| formula | space group | system | method | remark | result | expt. |
|---|---|---|---|---|---|---|
| SSeSn$_2$ | Pmc2$_1$, orthorhombic | - | r2SCAN+rVV10 | - | bulk modulus 32 GPa | - |
| BaS$_6$SrZr$_2$ | P-6m2, hexagonal | - | revPBE | doubtful: it includes the strain energy of another functional's geometry | energy of formation -1.64 eV per atom | - |
| Mg$_4$SrY | P6$_3$mc, hexagonal | - | DFT-PBEsol | - | volume 27.6 Å³ per atom | - |
| PbCdS2 | P-6m2 | on the lattice of PbCdSe2 | r2SCAN+rVV10 | doubtful: a control may not isolate what it is meant to, or may not be quite as described | density of states within about 0.2 eV of the Fermi level 0.334 states/eV per atom | - |
| Al$_2$As$_3$In | P3m1, trigonal | +1.6% uniaxial strain along [0001] | DFT-PBEsol | - | mean transverse strain -0.346 % | - |
| Br$_2$MnN$_2$V | P-6m2, hexagonal | +1.5% biaxial strain in the (0001) plane | rev-vdW-DF2 | - | density of states within about 0.2 eV of the Fermi level 0.489 states/eV per atom; spin polarisation near the Fermi level 28.48 %; largest spin moment on one atom 4.217 μB; energy relative to the unstrained cell 4.562 meV/atom; mean in-plane stress, positive in tension 2.750 GPa | - |
| SnSiC2 | P63mc | -1% uniaxial strain along [0001] | WC | - | calculated smallest direct gap 2.406 eV | - |
| AgFOSr | P4/nmm, tetragonal | - | SevenNet-0 (machine-learned potential) | - | energy of formation -1.99 eV per atom | - |
| GaInO$_3$ | C2/m, monoclinic | at 4 GPa | DFT-PBEsol | doubtful | hole mass (harmonic mean over directions) 2.336 m_e | - |
| Al$_4$As$_3$P | Pmm2, orthorhombic | - | PBEsol+D3(BJ) | - | volume 21.7 Å³ per atom | - |
| Mo2S3Se | - | sheet, +0.5% biaxial strain in its plane | HSE06@PBE | doubtful | ionization potential 6.12 eV | - |
| ferruccite (sodium borofluoride) | - | +1% biaxial strain in the (100) plane | SevenNet-0+D3(BJ) (machine-learned potential) | - | energy relative to the unstrained cell 0.512 meV/atom; mean in-plane stress, positive in tension 0.668 GPa | - |
| Zr2Fe | I4/mcm | - | DFT-PBEsol | - | lowest optical phonon at the zone centre (negative if imaginary) 71.50 cm⁻¹ | - |
| w-BN | P63mc | at 4 GPa | DFT-PBE | - | lattice constant a 2.544 Å; lattice constant c 4.206 Å; density 3.497 g/cm³; mean distance to the nearest neighbour 1.561 Å; shortest distance from N to its first shell of neighbours 1.561 Å; longest distance from N to its first shell of neighbours 1.575 Å | BN (wurtzite, P63mc) at ambient pressure: a = 2.55 Å (300 K), density 3.48 g/cm³ (300 K) |
| GeO$_4$Si | Cmmm, orthorhombic | - | DFT-PBE | - | volume 8.9 Å³ per atom | - |
| BaO$_6$PbSn$_2$ | P4/mmm, tetragonal | - | HSE06@PBE | - | calculated smallest direct gap 3.592 eV | - |